DFT results

crystal & space group & case & functional & remark & substitution energy [eV] \\
\hline
orthorhombic ScCuSnSe$_2$Te & Cmcm & Ga$_{\mathrm{Sn}}$, 1 in 6 & PET-OMAD-S (machine-learned potential) & - & 0.19 \\
tetragonal La$_5$Au & P4/mmm & Zr$_{\mathrm{La}}$ (next to 12 La), 1 in 20 & SevenNet-0 (machine-learned potential) & - & 0.63 \\
SrRuSi3 & I4mm & As substituting for Si (4-fold site), 1 in 27 & HSE06 & - & -0.24 \\
hexagonal Sc$_4$ZnC$_2$Bi & P$\bar{6}$m2 & W$_{\mathrm{Sc}}$ (site 2 of 2), 1 in 16 & PBEsol & - & 0.17 \\
hexagonal V$_5$BGe$_3$ & P6$_3$/mcm & Al$_{\mathrm{B}}$, 1 in 4 & r2SCAN+SOC & - & 2.21 \\
HfZr5P6 & C2/m & Ti substituting for Zr (site 3 of 3), 1 in 15 & PBEsol & - & 0.68 \\
1T-zirconium(IV) telluride & P$\bar{3}$m1 & Hf$_{\mathrm{Zr}}$, 1 in 9 & HSE06+D3(BJ) & doubtful: it includes the strain energy of another functional's geometry & 0.21 \\
spinel nickel orthogermanate & - & Pb$_{\mathrm{Ge}}$, 1 in 4 & HSE06 & - & 3.49 \\
Mn3N2 & P4/mmm & Ge substituting for Mn (5-fold site), 1 in 24 & r2SCAN+rVV10 & - & 3.21 \\
tetragonal MgScGa$_6$ & P4/mmm & Ge$_{\mathrm{Ga}}$ (site 1 of 2), 1 in 24 & r2SCAN & doubtful & 0.24 \\
triclinic Fe$_3$Al$_2$Si$_3$ & P$\bar{1}$ & Hg$_{\mathrm{Al}}$ (15-fold site), 1 in 8 & PET-MAD-S 1.6 (machine-learned potential) & - & 2.30 \\
orthorhombic Ba$_2$LaPd$_4$Sn$_3$ & C222 & Ca$_{\mathrm{Ba}}$, 1 in 6 & PBEsol & - & 0.20 \\
URuSb & P-62m & Pt substituting for Ru (next to 3 Sb and 6 U), 1 in 9 & MS1 & doubtful: it includes the strain energy of another functional's geometry & -0.31 \\
InN (indium(III) nitride) & - & W$_{\mathrm{In}}$, 1 in 18 & PET-OMat-S (machine-learned potential) & - & 0.65 \\
orthorhombic LaCu$_2$SnSb & Cmme & Pd$_{\mathrm{Cu}}$ (5-fold site), 1 in 12 & LDA & doubtful: it includes the strain energy of another functional's geometry & -0.98 \\
cubic Mn$_2$CoAl & F$\bar{4}$3m & Li$_{\mathrm{Mn}}$ (next to 4 Co and 4 Mn), 1 in 16 & vdW-DF-cx & doubtful: it includes the strain energy of another functional's geometry & -0.28 \\
tetragonal V$_7$Ni & I4/mmm & Cu$_{\mathrm{Ni}}$, 1 in 4 & MACE-MPA-0 (machine-learned potential) & - & 0.70 \\
trigonal IrGe$_4$ & P3$_1$21 & In$_{\mathrm{Ge}}$ (site 2 of 3), 1 in 24 & r2SCAN+rVV10 & - & 0.29 \\
WC-type molybdenum monocarbide & - & Zr$_{\mathrm{Mo}}$, 1 in 18 & rMS-RPBEl & doubtful: it includes the strain energy of another functional's geometry & 0.75 \\
rhombohedral Ga$_4$AlAsSb$_4$ & R3m & Cd$_{\mathrm{Al}}$, 1 in 4 & HSE06 & - & 1.06 \\
rhombohedral KLa$_2$TaO$_6$ & R3 & Ba$_{\mathrm{K}}$, 1 in 4 & PET-OMat-S (machine-learned potential) & - & -1.56 \\
trigonal Sr$_3$TiFe$_2$O$_9$ & P$\bar{3}$m1 & Ru$_{\mathrm{Fe}}$, 1 in 6 & r2SCAN-L & doubtful: it includes the strain energy of another functional's geometry & 1.12 \\
tetragonal CrRh$_2$Sb & I4/mmm & Mn$_{\mathrm{Cr}}$, 1 in 8 & r2SCAN & - & -0.51 \\
güggenite (MgCu$_2$O$_3$) & - & Ta$_{\mathrm{Mg}}$, 1 in 8 & SevenNet-l3i5 (machine-learned potential) & - & -1.49 \\